crystal  theory  remark  result  observed
GaAs(110) contacted by LaIr5  r2SCAN  -  interface energy E_int -0.75 J/m²  -
hexagonal Re(10-10) grown on rock-salt HgPo(100)  r²SCAN+rVV10  -  ideal work of separation 2.50 J/m²; shortest interfacial contact distance 2.78 Å; ΔΦ (Re relative to HgPo) -0.15 eV  -
In0.875Ga0.125As0.1875P0.8125/In0.625Ga0.375As0.8125P0.1875 on InP(001)  HSE06 + spin-orbit coupling  -  conduction band offset ΔE_c (positive if lower in In0.875Ga0.125As0.1875P0.8125) -0.207 eV; valence band offset ΔE_v (positive if lower in In0.625Ga0.375As0.8125P0.1875) -0.253 eV; calculated band gap of In0.875Ga0.125As0.1875P0.8125 1.185 eV; calculated band gap of In0.625Ga0.375As0.8125P0.1875 0.725 eV  -
corundum-type Mg4Nb2O9(0001)/orthorhombic BaSi2O5(100) interface  r²SCAN+rVV10 with HSE06 band edges  -  valence band offset ΔE_v (positive if lower in BaSi2O5) 0.82 eV; conduction band offset ΔE_c (positive if lower in BaSi2O5) -0.61 eV  -
orthorhombic Rb2Se3(010) grown on tetragonal PbTiO3(100)  r²SCAN+rVV10  -  ideal work of separation 0.79 J/m²; shortest interfacial contact distance 2.73 Å; interface dipole potential -1.67 eV  -
cubic TiW(110) [bcc (110)] on top of orthorhombic Ag2SiO3(011)  r²SCAN+rVV10 with HSE06 band edges  this method failed a lab check: a barrier's change between two metals on one substrate  n-SBH 0.00 eV; p-SBH 2.02 eV  -
GaN(0001) contacted by Ir  r²SCAN with HSE06 band edges  this method failed its lab check  n-SBH 2.00 eV; p-SBH 1.15 eV  Ir on GaN: Schottky barrier for electrons 0.69 eV
diamond-type C(111) with a Mo(110) overlayer  r²SCAN+rVV10 with HSE06 band edges  -  n-SBH 4.15 eV  -
AlGaN2(000-1) contacted by BePd  r2SCAN  -  interface energy E_int 0.33 J/m²  -
ZnO(0001) contacted by HfH2  r²SCAN with HSE06 band edges  this method failed its lab check  n-SBH -0.36 eV; p-SBH 2.86 eV  -
I-42d CuAlS2(110) on Pnma Sb2S3(101)  r²SCAN+rVV10 with HSE06 band edges  -  valence band offset ΔE_v (positive if lower in Sb2S3) 0.29 eV; conduction band offset ΔE_c (positive if lower in Sb2S3) 1.64 eV  -
hexagonal Hf5Al3N(0001) on top of cubic GeTe(111)  r²SCAN+rVV10 with HSE06 band edges  this method failed a lab check: a barrier's change between two metals on one substrate  n-SBH 0.11 eV; p-SBH 0.17 eV  -